Computed values

compound, case, functional, remark, energy of the substitutional N above the most stable state of N there [eV]
N diffusion along the coincidence interface of Cu(111) with Ti(0001), "matched at 4:3 surface cells, rotated by 30°, Ti strained by -0.6% and -0.6%", RPBE, "the same calculation in r2SCAN missed its lab check; an idealized interface; metastable, as the host can rebuild around the defect", 0.96